DFT results

We ran r2SCAN on gallium at the silicon position (Ga$_{Si}$) in zirconium silicon sulfide (ZrSiS) (P4/nmm) (25% Ga) and found that its calculated gap between filled and empty levels is 0.000 eV.

We ran r2SCAN on GeSiCSn (P3m1) and found that its calculated gap between filled and empty levels is 0.000 eV.

When Ge substituting for Bi in Na3Bi (Fm-3m) (1 in 8) is calculated with PBEsol, the calculated gap between filled and empty levels is 0.000 eV.

We ran RPBE+D3 on a neutral antimony vacancy (V$_{Sb}$) (site 3 of 3) in Ga$_{2}$Al$_{4}$As$_{2}$PSb$_{3}$ (Pm) (48-atom cell) and found that its calculated gap between filled and empty levels is 0.000 eV.

When manganese at the silicon position (Mn$_{Si}$) (next to 4 Ge) in Ge$_{2}$Si (C2/m) (25% Mn) is calculated with PBEsol0, the calculated gap between filled and empty levels is 0.000 eV, the net spin moment of the cell is 3 μB and the largest spin moment on one atom is 3.903 μB.

When Al substituting for Si (site 1 of 2) in SnSi2Ge3 (Pmn21) (1 in 8) is calculated with PBEsol, the calculated gap between filled and empty levels is 0.000 eV.

When arsenic at the selenium position (As$_{Se}$) (site 2 of 2) in In$_{4}$TeSe$_{2}$S (P3m1) (1 in 8) is calculated with PBE+D3(BJ) (remark: doubtful: the moment doesn't fit the electron count, so bands are partly filled on this k-mesh), the calculated gap between filled and empty levels is 0.000 eV.

When a neutral S vacancy in PbCdSSe (R3m) (28-atom cell) is calculated with LDA (remark: doubtful), the calculated gap between filled and empty levels is 0.072 eV.

When a neutral cadmium vacancy (V$_{Cd}$) in CdHg$_{3}$Te$_{4}$ (P-43m) (32-atom cell) is calculated with PBEsol+D3(BJ), the calculated gap between filled and empty levels is 0.000 eV.

We ran PBE on AlBNAs (Cm) (under -1.5% of biaxial strain in the (10-10) plane (on the ordered crystal's own axes)) and found that its calculated gap between filled and empty levels is 0.129 eV.

We ran r2SCAN+SOC on aluminum at the germanium position (Al$_{Ge}$) (site 2 of 2) in Ge$_{2}$CSi$_{7}$ (P1) (1 in 8) and found that its calculated gap between filled and empty levels is 0.000 eV.

When tin at the antimony position (Sn$_{Sb}$) (site 2 of 4) in Ga$_{3}$AlSb$_{4}$ (P3m1) (6.25% Sn) is calculated with LDA, the calculated gap between filled and empty levels is 0.000 eV.